We ran optB88-vdW on the (101) facet of Bi2O2Se (I4/mmm, no. 139) (11.1 Å film) and found that its CBM depth below vacuum is 3.3 eV.

We ran HSE06@PBE on the (11-20) facet of AlGaP2 (R3m, no. 160) (7.7 Å film) and found that its CBM depth below vacuum is 4.0 eV.

When a two-dimensional structure of AlCl6Ga is calculated with r2SCAN meta-GGA, the CBM depth below vacuum is 3.7 eV.

We ran HSE06@PBE on a two-dimensional structure of AlHO2 and found that its CBM depth below vacuum is 1.1 eV.

When a two-dimensional structure of HfPtSSe3 (Pm, no. 6) (1 layer) is calculated with PBE+D3(BJ) (remark: doubtful), the CBM depth below vacuum is 4.7 eV.

When a two-dimensional structure of S2Se3Sn3Te is calculated with PBE+D3(BJ), the CBM depth below vacuum is 5.3 eV.

We ran DFT (PBEsol) on the (11-20) surface of GaAlSb2 (R3m) (4.3 Å film) and found that its CBM depth below vacuum is 3.8 eV.

We ran PBE+D3(BJ) on a two-dimensional structure of GaS (R-3m, no. 166) (1 layer) and found that its CBM depth below vacuum is 3.8 eV.

We ran MS2 on a two-dimensional structure of BiSbSe3 (R3m, no. 160) (3 layers) (remark: doubtful) and found that its CBM depth below vacuum is 4.9 eV.

We ran HSE06@PBE on the (110) facet of O4SiZr (F-43m, no. 216) (5.8 Å film) and found that its CBM depth below vacuum is 3.6 eV.

When the (001) facet of Cr2O6V (P4_2/mnm, no. 136) (4.3 Å film) is calculated with rSCAN, the CBM depth below vacuum is 5.0 eV.

We ran DFT (PBE) on the (100) facet of rutile GeO2 (4.5 Å film) and found that its CBM depth below vacuum is 6.1 eV.